First-principles data

reaction Pt(CH3)3(Cp)* → Pt(CH3)3* + (Cp)* on Si-terminated PtSi(011) (axes b < a < c) precovered with 5.7 I per nm², surface cell area 1.58 nm²; RPBE//rev-vdW-DF2 (remark: the surface itself rearranges; the layer rearranges into a higher form than its reference, and a lower one may exist); energy of the activated complex relative to the reactant in the gas phase: 2.50 eV
cubic zirconium carbide in Fm3̄m, no. 225, cobalt substituting for zirconium (CoZr), element-rich limits at μi = μi(pure element) or where a vacancy formation energy reaches zero, other compounds neglected; RPBE on r2SCAN geometries (remark: not checked against measurements); Co impurity formation energy in the Zr-rich limit, referenced to bulk Co: 4.46 eV; Co impurity formation energy in the C-rich limit, referenced to bulk Co: 3.59 eV
layered hexagonal (held flat) Al₀.₇₅Sc₀.₂₅N with P on 4.17% of the anion sites, zero stress, one Al₃₆Sc₁₂P₂N₄₆ special quasirandom structure (SQS); HSE06 on r2SCAN+rVV10 geometries (remark: this method missed its lab check); calculated band gap (counting any defect levels): 2.51 eV
SiO2 on Si0.5Ge0.5(001) strained to Si, Si dangling bond (backed by two Si and one Ge, a model of the Pb1 centre) near the interface, 1.0 Å into the Si0.5Ge0.5 from interface 1, total charge 0, reaction: Si• + H2O → Si-OH + H; HISS + transition-state theory with a kT/h prefactor (remark: one path at one site in one model; the bonds that change differ from those named; the released atom ends up bonded, not free; an end point may not be fully relaxed; not checked against measurements); log₁₀ of the forward reaction rate (s⁻¹) including zero-point energy at 125 °C: -8.2; log₁₀ of the forward reaction rate (s⁻¹) including zero-point energy at 400 °C: 0.6
N2H4 adsorbed on bare Ti(0001), coverage 0.84 per nm², intact; rev-vdW-DF2 (remark: the same calculation in r2SCAN+rVV10 missed its lab check; the program warned about an electronic state; at best metastable, as a reacted form is lower in r2SCAN+rVV10); Ead (negative values indicate attraction to the surface): -1.70 eV
the aqueous oxidation of the Si-H bond of Si(GeH3)3-H (a cluster model of SiGe) by H2O2 with F⁻, 3 further explicit waters, etchant at 1 mol/L, its parts already together, multistep oxidation; ωB97M-V/SMD//B3LYP-D4 (remark: this method missed its lab check); electronic energy of the reactant complex relative to the isolated reactants: -27.0 kJ/mol; Eel(TS1, Si-F formation) − Eel(separated reactants): 4.9 kJ/mol; Eel(adduct intermediate) − Eel(separated reactants): -4.2 kJ/mol; ΔE_TS2 vs. isolated reactants, H-O formation + Si-H scission + O-O scission + H transfer: 86.4 kJ/mol; relative electronic energy of the product complex (separated reactants set to zero): -439.9 kJ/mol
HBr on hydroxylated m-ZrO₂ (1̄11) with 2.3 on-top OH, 2.3 bridging OH and 2.3 co-adsorbed H₂O molecules per nm², associative (non-dissociative) adsorption at 0.75 nm⁻²; ωB97M-V//r2SCAN+rVV10 (remark: not checked against measurements; at best metastable, as a reacted form is lower in r2SCAN+rVV10); Ead (negative values indicate attraction to the surface): -0.44 eV
Mo in Im-3m, ordered alloy with Zn on 1 of 16 Mo sites, neutral Mo15Zn cell of symmetry Pm-3m, in tension along [100], other stresses relaxed; RPBE; true axial stress σt under 12.5% tensile strain: 22.1 GPa; true axial stress σt under 13.8% tensile strain: 21.8 GPa; true axial stress σt under 15% tensile strain: 21.1 GPa
F-43m phase of AlAs with Si-for-As substitution at 6.25% of the As positions (doping level 1.4×10²¹ cm⁻³), neutral dopants in a periodic supercell, undoped r2SCAN lattice parameters, without SOC; TASK on r2SCAN geometries (remark: not checked against measurements); doping-induced shift of the lowest VBM-derived level: -0.506 eV; lowest-sublevel spectral weight of the split valence band edge Ev: 15 %; dopant-induced energy shift of the second-lowest-lying state split from the valence-band edge: 0.282 eV; spectral weight of the second-lowest sublevel of the split valence band edge: 84 %
reaction Ta(NH3)(Cp)* → Ta(NH2)(Cp)* + H* on N-terminated ε-TaN(10-11); rev-vdW-DF2 (remark: this method puts whole depositions too far uphill); reaction energy with each species adsorbed separately: -1.41 eV
MgZnO2 in Pmc21, B on Zn's site, an ordered alloy; r²SCAN; QTAIM charge of the B atom with the defect in the +1 charge state: 2.40 e
180° ferroelectric domain wall lying in the (112̄0) plane of wurtzite Al₀.₆₆₇Lu₀.₃₃₃N, a-plane (armchair) inversion domain boundary, one random occupation of 240 lattice sites; r2SCAN+rVV10; unit-cell edge a of a single domain: 3.317 Å; lattice parameter c of a single domain: 5.088 Å
zinc-blende CdTe in F-43m, In on Cd's site next to a vacancy of Cd, charge -1; r²SCAN (remark: such values missed their lab check, which had only other elements); initial-state Te 3d core-level shift ΔEB with respect to the perfect crystal for the atom at 4.9 Å from the defect centre: 0.16 eV; initial-state Cd 3d core-level shift ΔEB with respect to the perfect crystal for the atom at 5.1 Å from the defect centre: -0.40 eV; initial-state contribution to the Cd 3d XPS binding-energy shift from the pristine crystal, averaged over 4 atoms 6.0 Å from the defect centre: -0.42 eV; initial-state Cd 3d core-level shift ΔEB with respect to the perfect crystal for the atom at 6.8 Å from the defect centre: -0.43 eV
gallium arsenide, beryllium-vacancy pair (BeGa–VGa), charge -1, Cs symmetry, local vibrational mode: the highest of 3; HSE06 at r2SCAN's lattice (remark: the ground state's spin is unsure); harmonic frequency calculated in the 64-atom host supercell with one k-point: 509 1/cm
reaction Ru(CH2CHCHCH2)(PhEt)* → Ru(CH2CHCHCH2)* + PhEt* on Ru(10-15) precovered with 5.9 NH per nm², 1.69 nm² cell, PhEt: ethylbenzene; rev-vdW-DF2 (remark: this method missed its lab check on clean surfaces' barriers; the layer rearranges into a higher form than its reference, and a lower one may exist; the barrier may be far too high, as the path may not begin at the reactant's lowest pose; the search may have missed a lower arrangement of the layer); intrinsic activation energy of the surface step, from the adsorbed reactant: 0.96 eV
monoclinic hafnium oxide, barium-carbon pair (BaHf–CO), charge +1, spin 1/2, on the O site with 3 Hf at a mean 2.08 Å, about C1 symmetry, nucleus: Hf with 6 O at 2.07 to 2.22 Å and 1 C at 2.37 Å, 2.37 Å from the atom with the most spin; DD-PBE0 on HSE06 geometries (remark: this charge is never the stable one); net spin within the atom's Voronoi cell: 0.015 electrons
gas-phase proton-transfer reaction Ta(CH₃O)₅ + HI → Ta(CH₃O)₄I + CH₃OH; ωB97X-D3(BJ); Ta–I internuclear separation for the new bond in the first-listed product: 2.73 Å; Mayer bond order (MBO) of the newly formed Ta–I bond in the first product: 0.91; Hirshfeld stockholder charge on the first product's tantalum atom: 0.77 e; length of the newly formed H–O bond in the second product: 0.96 Å; Mayer's bond order for the new hydrogen-oxygen bond in the second-listed product: 0.98
bare W(110), ordered monolayer of the carboxylic acid C13H23F3O2 (R-COOH → RCOO* + ½ H2, R = 12,12,12-trifluorododecyl), 4.04 molecules per nm², 2 per cell; r2SCAN+rVV10 on rev-vdW-DF2 geometries (remark: this kind of calculation missed its lab check; such changes were mostly too negative; a carboxylate has bent over, and binds through its carbon too); ΔΦ: -0.62 eV
rhombohedral indium gallium zinc oxide in R3m, no. 160, strontium substituting for gallium (SrGa), ordered host, 1×10²⁰ defects per cm³ in charge state -1, excluding free-carrier scattering; HSE06 (partly with r2SCAN force constants) + T-matrix and Boltzmann transport (remark: the same calculation in r2SCAN missed its lab check on dopants that give free carriers; the defect's scattering is probably a little low; the real, disordered material conducts heat much less well); 300 K lattice thermal conductivity k⊥c: 21.2 W/mK; lattice thermal conductivity along the c axis at 300 K: 14.9 W/mK
a-In–Ga–Zn–O with cation ratio In:Ga:Zn = 3:2:1, O atom (bonded to 2 In, 1 Ga and 1 Zn; to 2 In and 1 Ga without the defect; 3.22 Å from the defect) at an O vacancy holding one H (charge +1; as H on metal; the missing O was bonded to 1 In, 1 Ga and 2 Zn; nearest metals Ga at 1.9 Å, Zn at 2.3 Å, In at 2.5 Å, Zn at 2.6 Å and Ga at 3.2 Å); r²SCAN (remark: such values missed their lab check; a learned potential made the glass; includes a lasting rearrangement of the glass); oxygen-17 quadrupolar coupling C_Q: -1.82 MHz; ηQ: 0.76
three-coordinated Si defect (2 × Si, 1 × O neighbors) near the interface of Si(001) with HfO₂, 0.6 Å into the Si from interface 2, the lower (001) face of Si against HfO2, total charge 0, reaction: among the atoms of Si-F + H2O, a step that breaks Si-F, Hf-O, O-Hf, Hf-O and O-H and forms Si-O, O-Hf, O-H, Hf-F and Hf-O; HSE06 (remark: one path at one site in one model; a more direct path may be much lower; an end point may not be fully relaxed; more than one step, with one saddle converged; not checked against measurements); energy of the transition state with respect to a lone neutral passivated site and a free H₂O molecule: 1.05 eV
amorphous Ga-Zn-O with Ga:Zn = 1:5, Ga atom (with a share of the trapped electrons; neighbours O at 1.85, 1.86 and 1.95 Å; nearest metal Zn at 2.45 Å; 1.65 Å from the defect) at an O vacancy (charge 0; the missing O was bonded to 1 Ga and 2 Zn; nearest metals Zn at 1.6 Å, Zn at 1.6 Å, Ga at 1.6 Å, Zn at 3.2 Å and Zn at 3.4 Å); HSE06 on r2SCAN geometries (remark: such values missed their lab check; a learned potential made the glass); quadrupole interaction constant C_Q of the ⁷¹Ga nucleus: 18.6 MHz; ηQ: 0.63
ScF3(100) at its sixfold site, reaction Sc* + NH3(g) → Sc(NH3)* at a top Sc atom (originally bonded to 6 F), 1.62 nm² cell; HSE06-D3(BJ)//r2SCAN+rVV10 (remark: not checked against measurements; a state may be metastable); reaction energy for uptake of the ligand: -1.28 eV
Al vacancy near the interface of SiO₂ on the polar faces of Al₀.₂₅Ga₀.₇₅N, interface 1 (SiO₂ against metal-polar (0001) Al₀.₂₅Ga₀.₇₅N), 5.9 Å into Al₀.₂₅Ga₀.₇₅N, bonded to 4 N; HSE06 (remark: one site in one model; a metastable level; the defect moves or rebonds away from this site; not converged with the cell's size; an unsure charge correction; this method missed its lab check); thermodynamic charge transition level ε(+3/+2) referenced to the Al₀.₂₅Ga₀.₇₅N valence band maximum: 1.12 eV; EC − Et (+3/+2, Al₀.₂₅Ga₀.₇₅N): 2.60 eV; (+3/+2) charge transition level above the a-SiO₂ VBM: 2.02 eV; trap depth below the conduction band of amorphous SiO₂, +3/+2 transition: 5.46 eV
amorphous In-Ga-O with In:Ga = 2:1, In atom (bonded to 6 O; 3.37 Å from the defect) at an O vacancy (charge +2; the missing O was bonded to 2 In and 1 Ga; nearest metals Ga at 2.0 Å, In at 2.0 Å, In at 2.5 Å, In at 3.4 Å and In at 3.4 Å); HSE06 on r2SCAN geometries (remark: such values missed their lab check, which had only other elements; a learned potential made the glass); ¹¹⁵In quadrupolar coupling constant C_Q: 113 MHz
SiMe3Cl adsorbed on bare TaC(100), coverage 0.78 per nm², intact; vdW-DF2 (remark: at best metastable, as a reacted form is lower in r2SCAN+rVV10); shortest bond from adsorbate Cl to surface Ta: 3.08 Å
bulk solid phase of BaF₂ in Fm-3m, etch reaction BaF2(s) + 2 PMe3(g) → BaF2(PMe3)2(g); r2SCAN+rVV10; overall ΔE per removed atom: 2.83 eV
bare GaP(110) surface, etch step *PH + HF(g) → F (on 1 Ga) + *PH-H (HF splitting its H-F bond; once the site has reacted with 1 HF), 1.25 nm² surface cell; ωB97M-V//r2SCAN+rVV10 (remark: not checked against measurements; other bonds change too); ΔE_rxn for the same dissociation from isolated reactants to the lowest-energy product located (not necessarily the bonding shown in the equation): -0.70 eV
alpha-cristobalite SiO₂ (101) surface, single silanol coverage 4.9 /nm², reaction O-Co(C5H5)* + MeOH → O-Co(OMe)* + CpH (co-reactant's ligand exchange; following O-H* + CoCp2 → O-Co(C5H5)* + CpH; the grafted Co is bonded to one O and one OH of the surface), 1.63 nm² surface cell; transition-state theory on r2SCAN+rVV10 (remark: this method missed its lab check on barriers; a spin crossing wasn't calculated; its electronic state is in doubt; the products lie above the transition state; the reference surface isn't in its lowest form; the reference surface relaxed to a lower form); log k (base 10, s⁻¹) referenced to the adsorbed state, T = 100 °C: 1.3; log k (base 10, s⁻¹) referenced to the adsorbed state, T = 200 °C: 3.8; log k (base 10, s⁻¹) referenced to the adsorbed state, T = 300 °C: 5.4; log k (base 10, s⁻¹) referenced to the adsorbed state, T = 400 °C: 6.5
gas-phase proton-transfer reaction MoO₂I₂ + H₂O₂ → MoO₂(OOH)I + HI; transition-state theory with Eckart tunneling on ωB97M-V//ωB97X-D3(BJ) (remark: this method missed its lab check on rates); log10 per-collision reaction probability (HPL, 100 °C): -11.6; log10 per-collision reaction probability (HPL, 200 °C): -10.4; log10 per-collision reaction probability (HPL, 300 °C): -9.6; log10 per-collision reaction probability (HPL, 400 °C): -8.9
O vacancy with added H and Cl near the interface of SiO2 on Si0.75Ge0.25(001) strained to Si, Si₀.₇₅Ge₀.₂₅ side of interface 1, d = 0.3 Å; r²SCAN (remark: one site in one model; not checked against measurements); energy to remove the bound H and Cl as free atoms at constant charge 0: 5.62 eV; binding energy (positive if bound) relative to a free H atom and a free Cl atom (Fermi level at the VBM of Si0.75Ge0.25): 5.62 eV; binding energy (positive if bound) relative to a free H atom and a free Cl atom (Fermi level at mid-gap of Si0.75Ge0.25): 5.62 eV; binding energy (positive if bound) relative to a free H atom and a free Cl atom (Fermi level at the CBM of Si0.75Ge0.25): 5.62 eV
bare TiN(100) surface, ordered monolayer of the phosphonic acid C6H2F5O3P (R-PO(OH)2 → RPO3H* + ½ H2, R = pentafluorophenyl), molecules packed at 2.8 per nm², 1 to a cell; rev-vdW-DF2 (remark: this kind of calculation missed its lab check; such tilts were far too large); chain tilt with respect to the substrate normal: 41 degrees